Computed values

With r²SCAN+rVV10, we obtain for CrGeOS (space group Amm2) a shear modulus G of 17.1 GPa, a modulus of elasticity of 45.9 GPa, a Poisson ratio of 0.34, a density ρ of 4.45 g/cm^3, a bulk modulus of 43.5 GPa and a universal anisotropy index (5G_V/G_R + K_V/K_R − 6) of 40.